A Ga atom (bonded to 5 O; 3.92 Å from the defect) at an O vacancy (charge 0; the missing O was bonded to 1 Ga and 2 Zn; nearest metals Ga at 1.5 Å, Zn at 1.5 Å, Zn at 2.2 Å, Ga at 3.2 Å and Ga at 3.6 Å) in InGaZnO₄ with an amorphous structure was studied in LAK on r2SCAN geometries (remark: such values missed their lab check; a learned potential made the glass), where its gallium-71 quadrupolar coupling C_Q equals 21.1 MHz.